Simulation summary

AbBcBbA BcCaCcB-stacked bilayer WSi2N4 with parallel layer orientation, +2% equibiaxial strain, bottom-up stacking notation, uppercase anions; DFT-LDA (remark: not checked against measurements); spacing of the atomic planes bounding the van der Waals gap 2.974 Å; dipole potential step (upper vacuum relative to lower vacuum) 182.6 mV; in-plane rigid-layer mode frequency 15.6 1/cm; interlayer breathing mode frequency in the rigid-layer approximation 24.3 1/cm; V_top − V_bottom (mean electrostatic potential at each layer's atoms) 178.0 mV
bilayer of GaSe-type GaInSe2 (Se-In-Ga-Se from the bottom) on SnSe2 in AbC AccA stacking, site order bottom to top, uppercase = anion, coherently strained layers; rev-vdW-DF2 (remark: not checked against measurements; sensitive to the choice of valence shells); spacing of the atomic planes bounding the van der Waals gap 3.033 Å
a bilayer of MoSSe (Se-Mo-S from the bottom) on MoSSe (S-Mo-Se from the bottom) in AbA BcB stacking, at +4% biaxial strain, sites lettered from the bottom, anions in capitals; rev-vdW-DF2 (remark: not checked against measurements; sensitive to the choice of valence shells); spacing of the atomic planes bounding the van der Waals gap 3.131 Å
a bilayer of WSSe (S-W-Se from the bottom) on WSSe (Se-W-S from the bottom) in AbA BcB stacking, at -4% biaxial strain, sites lettered from the bottom, anions in capitals; optB86b-vdW (remark: not checked against measurements; sensitive to the choice of valence shells); spacing of the atomic planes bounding the van der Waals gap 3.082 Å